Within RPBE + defect scattering theory, a substitutional Mn impurity at the Si site (Mn(Si)) in orthorhombic TiSi₂ (titanium disilicide) (Fddd) (axes labelled so that c > b > a) (remark: not checked against measurements; the functionals differ widely) is found to have a residual resistivity in the dilute limit (averaged over directions) of 27.3 μΩ cm per at.%.